Within HSE, the point defect Ge_Al in wurtzite AlN (charge 0, spin 1/2, about Cs symmetry, nucleus: Al with 4 N at 1.86 to 1.90 Å, 3.17 Å from the atom with the most spin, mean of 2 alike) (remark: this charge is never the stable one; rough, as it's sensitive to the k-mesh; the isotropic part lacks core polarization) is found to have a principal ²⁷Al hyperfine value (smallest in size) of 10.0 MHz, a principal ²⁷Al hyperfine value (middle in size) of 10.5 MHz and a principal ²⁷Al hyperfine value (largest in size) of 14.2 MHz.
The V_Al–Mg_Al center in alpha-Al2O3 (charge -1, spin 1/2, about C1 symmetry, nucleus: Al with 6 O at 1.82 to 1.99 Å, 1.92 Å from the atom with the most spin) was studied in HSE (remark: the ground state is unsure; the isotropic part lacks core polarization), where its principal ²⁷Al hyperfine value (smallest in size) equals -21.4 MHz, its principal ²⁷Al hyperfine value (middle in size) equals -24.7 MHz and its principal ²⁷Al hyperfine value (largest in size) equals -24.9 MHz.